DFT results

When Ti-site Pt (PtTi) in Ge1 Pd1 Ti1 (P31m, No. 157) (1 of 9 replaced) is calculated with GGA-PBEsol, the average DOS within approximately ±0.4 eV of the Fermi level is 0.698 states/eV per atom.